DFT results

LaZn2P2 in I4/mmm, #139; HSE06; electronic density of states near the Fermi level (within about 0.2 eV) 0.235 states/eV per atom; Hill-averaged shear modulus G_H 43.93 GPa; Young's modulus E in the Hill approximation 111.8 GPa; elastic stiffness c11 178.6 GPa; elastic stiffness c12 46.10 GPa; elastic stiffness c13 36.79 GPa
YAuIn in P-62m, #189, lattice parameters set to YPdIn values; OFR2 (remark: doubtful); electronic density of states near the Fermi level (within about 0.2 eV) 0.309 states/eV per atom
RhAl2In in I-4m2, #119; HSE06; electronic density of states near the Fermi level (within about 0.2 eV) 0.435 states/eV per atom; mean Fermi speed 4.473 10⁵ m/s
LuTa2Ge2 in I4/mmm, #139; HSE06; electronic density of states near the Fermi level (within about 0.2 eV) 0.227 states/eV per atom
SnCo3Ge2 in P6/mmm, #191; r²SCAN+rVV10; electronic density of states near the Fermi level (within about 0.2 eV) 0.331 states/eV per atom
Pt2CuIn in Fm-3m; LDA (VWN); electronic density of states near the Fermi level (within about 0.2 eV) 0.454 states/eV per atom; mean Fermi speed 7.234 10⁵ m/s
Sn4S5 in I4/m, #87, biaxially strained by +2.4% in the (110) plane; PBEsol; electronic density of states near the Fermi level (within about 0.2 eV) 0.438 states/eV per atom; E_strain 7.510 meV per atom; mean in-plane normal stress in the tension-positive convention 2.022 GPa
Ir2RhAl3 in Cmmm, +2% biaxial strain in the (001) plane, other dimensions held; r2SCAN; electronic density of states near the Fermi level (within about 0.2 eV) 0.353 states/eV per atom; E_strain 17.44 meV per atom; mean in-plane normal stress in the tension-positive convention 9.778 GPa